Computed values

Formula, Symmetry, Case, Method, Remark, Result
bare Ru(0001), -, "reaction SiMe3* → SiMe2* + Me* (further dissociation; following SiMe3(NMe2) → SiMe3* + NMe2*; the grafted Si is bonded to three Ru of the surface), 1.01 nm² cell", transition-state theory on RPBE//r2SCAN+rVV10, not checked against measurements, log10 of the rate constant in s⁻¹ at 100 °C 9.4; log10 of the rate constant in s⁻¹ at 200 °C 10.1; log10 of the rate constant in s⁻¹ at 300 °C 10.5; log10 of the rate constant in s⁻¹ at 400 °C 10.8
a-InGaZnO₄ (cooling rate 270 K/ps), -, "O atom (neighbours Ga at 1.82 Å (which has 4 O), In at 2.11 Å (5 O), In at 2.12 Å (4 O); 2.46 Å from the defect) at an O vacancy holding one H (charge 0; as H on metal; the missing O was bonded to 1 In, 1 Ga and 1 Zn; nearest metals Zn at 1.7 Å, In at 2.1 Å, Ga at 2.5 Å, Zn at 3.2 Å and Zn at 3.5 Å)", DFT-r2SCAN, not checked against measurements; a learned potential made the glass; this form is never the stable one in HSE06, isotropic hyperfine interaction constant of the ¹⁷O nucleus -38.7 MHz; ¹⁷O hyperfine principal value (smallest in magnitude) -28.1 MHz; intermediate-magnitude principal component of the oxygen-17 hyperfine interaction -28.2 MHz; largest-magnitude principal value of the ¹⁷O hyperfine tensor -59.8 MHz
gaseous [Li(OH)]2, -, -, PBE0-D3(BJ), -, electric dipole moment 0.01 D; E_HOMO -6.75 eV; calculated ΔE_HOMO-LUMO 6.34 eV; zero-point energy (ZPE) 76.9 kJ/mol; S°(298 K) 279 J/(mol K); harmonic vibrational frequency of the most intense IR band 724 cm⁻¹
Ir(001)/P4mm-BaTiO₃(001)/Ir(001) junction in short circuit, -, "16 cation planes thick, ending in TiO2 below and BaO above, fcc Ir strained to fit the film, abrupt single-domain model, at the top electrode", PBEsol with a finer k-mesh on r2SCAN+rVV10 geometries, "the same calculation in r2SCAN+rVV10 missed its lab check; carriers spilled into the film in r2SCAN+rVV10, so barriers and fields reflect a pinned band edge, not the interface; includes any change in the interface's bonding", change in the interfacial barrier E_C − E_F on ferroelectric switching (P away from minus toward the electrode) -0.85 eV
bixbyite indium(III) oxide, #206, "(F_O–Mg_In) defect complex, most stable configuration of each charge state", HSEsol, not checked against measurements, "relaxation volume ΔV_rel of the 0 charge state -3.2 Å³; min. slope of formation energy vs. (001) biaxial tensile strain across orientational variants of the defect, charge 0 31 meV/%; maximum dE_f/dε over defect orientations for biaxial tensile strain in the (001) plane, charge state 0 39 meV/%; rate of change of the formation energy with uniaxial-stress tensile strain along [110], q = 0, lowest value over orientations 5 meV/%; highest slope of formation energy vs. tensile strain among defect orientations, uniaxial stress along [110], charge 0 22 meV/%"
gas-phase dissociative ionization e⁻ + AuCl(PMe3) → AuCl + PMe3⁺ + 2 e⁻, -, -, ωB97M-V//ωB97X-D3(BJ), not checked against measurements, thermochemical threshold E_th(0 K) 10.77 eV
OH-terminated amorphous SiO₂ (4.1 OH nm⁻²), -, "reaction Ru(tmm)(CO)3 → Ru(tmm)(CO)2* + CO (Ru(tmm)(CO)3 = tricarbonyl(trimethylenemethane)ruthenium) at a full inhibitor layer of (3-aminopropyl)triethoxysilane (bound by APTES + H* → SiC7H18NO2* + C2H6O; 1.4 per nm²), less one molecule per cell,, surface cell area 1.45 nm², p = 10 Pa", transition-state theory on optB88-vdW//r2SCAN+rVV10, not checked against measurements; one patch of a glass that a learned potential made; the slab has a lower form; with estimated vibrations, "log10(r_net / s⁻¹) per site at 150 °C, competing reactions neglected -11.0; log10(r_net / s⁻¹) per site at 250 °C, competing reactions neglected -9.2; log10(r_net / s⁻¹) per site at 350 °C, competing reactions neglected -8.0"
wurtzite AlN with 25% Mg and 25% Ti on the cation sublattice, -, "stress-free, one Al₂₄Mg₁₂Ti₁₂N₄₈ SQS, homogeneous ferroelectric reversal along the path through the layered-hexagonal nonpolar reference", HSE06 on r2SCAN+rVV10 geometries, not checked against measurements; probably an upper bound, ferroelectric switching barrier 47.4 meV per formula unit
the reaction Co(CH2CHCH)* → Co* + CH2CHCH* on Si-terminated CoSi2(111), -, -, rev-vdW-DF2, this method puts whole depositions too far uphill, "reaction energy E_rxn, non-interacting separate adsorbates 0.04 eV"
the aqueous cleavage of the Si-O bond of SiH3-OSiH3 (a cluster model of hydrogen silsesquioxane) by HF, -, "3 further explicit waters, etchant at 1 mol/L, associative path", ωB97M-V/SMD//B3LYP-D4, this method missed its lab check; the change with temperature is unreliable, "ΔG‡(80 °C, largest rise from reactants or any earlier minimum) 61.8 kJ/mol; log10 of the per-bond transition state theory rate in s⁻¹ at 80 °C in 1 M etchant 3.7"
the gas-phase dissociative ionization e⁻ + BHI2 → BHI⁺ + I + 2 e⁻, -, -, r2SCAN-D4//ωB97X-D3(BJ), not checked against measurements, thermochemical threshold E_th(0 K) 10.91 eV
clean α-Al₂O₃(0001) surface, -, "ordered monolayer of the alcohol C18H38O (R-OH → RO* + H*, R = octadecyl, H* on a surface anion)", rev-vdW-DF2, "not checked against measurements; a small difference, which magnifies errors", differential reaction energy per molecule from 2.56 to 3.41 molecules/nm² (negative = favorable) -3.2 eV; differential reaction energy per molecule from 3.41 to 5.11 molecules/nm² (negative = favorable) -2.6 eV
charge-compensated Mg-doped tetragonal Hf₀.₅Zr₀.₅O₂ (P42/nmc) with Mg on 3.12% of cation sites and vacancies on 1.56% of O sites, -, "+1% biaxial strain relative to the polar phase's (111) plane, lowest-energy orientation for this phase, one Zr₁₆Hf₁₅MgO₆₃ SQS cell", r2SCAN+rVV10, "the tetragonal cell is distorted, and is tetragonal only on average", effective coordination number (ECN) of Mg 4.8; average first-shell bond length of Mg 2.068 Å; effective coordination number (ECN) of Hf 6.6; average first-shell bond length of Hf 2.131 Å; effective coordination number (ECN) of Zr 6.5; average first-shell bond length of Zr 2.145 Å
Ir(111) with an adlayer of Al atoms, -, 1.03 nm² surface supercell, rev-vdW-DF2, -, "electron work function at a surface coverage of 7.8 nm⁻² 4.50 eV; adsorbate Bader charge, averaged over the adlayer, at 7.8 adsorbates/nm² 1.14 e; electron work function at a surface coverage of 9.7 nm⁻² 4.55 eV; adsorbate Bader charge, averaged over the adlayer, at 9.7 adsorbates/nm² 1.10 e; electron work function at a surface coverage of 11.6 nm⁻² 4.60 eV; adsorbate Bader charge, averaged over the adlayer, at 11.6 adsorbates/nm² 1.05 e"
amorphous Si3N4 with 4.3 NH2 and 4.3 NH per nm², -, "reaction N-H* + MoF6 → N-MoF5* + HF at a full inhibitor layer of acetic acid (bound by AcOH + NH2* → C2H3O2* + NH3; 4.3 per nm²), 1.16 nm² cell, gas at 10 Pa", transition-state theory on r2SCAN+rVV10, not checked against measurements; its edge-sharing tetrahedra may be unusually reactive; one patch of a glass that a learned potential made; the slab has a lower form; with estimated vibrations, log10[k_des(product) (s⁻¹)] at 400 °C 12.0; log10 of the reaction probability per surface collision at 400 °C -7.6
aqueous cleavage of the Si-H bond of SiH(SiH3)2-H (a cluster model of silicon) by HF with acetic acid, -, "3 additional explicit water molecules, 1 M preassociated etchant, associative pathway", r2SCAN-D4/SMD//B3LYP-D4, this method missed its lab check, "ΔG‡(25 °C, largest rise from reactants or any earlier minimum) 79.6 kJ/mol; log10 of the pseudo-first-order Eyring rate constant per bond in s⁻¹ at 25 °C and 1 mol/L preassociated etchant -1.2"